Simulation summary

MnGa [Cmcm], +3.6% shear strain between [100] and [010]; TM; net spin moment: 1.5 μB/atom
ZnMnSn [P4/nmm], keeping the MgMnSn lattice; PBEsol; net spin moment: 0.9 μB/atom